Crystal  Symmetry  Theory  B0 [GPa]
CdZn₃S₄  I4̄2m  PET-OMat-S (machine-learned potential)  65
Ti₂N₂Se  P6₃/mmc  SevenNet-l3i5 (machine-learned potential)  151
Sr3Sc3Ge2NbO14  P321  MACE-MPA-0 (machine-learned potential)  91
TiV₄Mo  F4̄3m  r²SCAN  193